An F atom (in C2F3O2; bonded to C; one of 3 alike) of reacted CF3COOH (split into C2F3O2 (on Hf) and H (on O)) on pristine (-111) facet of m-HfO₂ (coverage = 0.76/nm2) was studied in PBEsol ΔSCF on r2SCAN+rVV10 geometries (remark: not checked against measurements; other products may be lower), where its core-level F 1s binding-energy shift (relative to F bonded to C in gaseous CF3COOH) equals -1.38 eV.